At the r²SCAN level, neutral Laᵢ in La₃Ru₂Zn₉ (space group #12) (pure-element reservoirs, 28-atom supercell) shows a formation energy of 2.0 eV.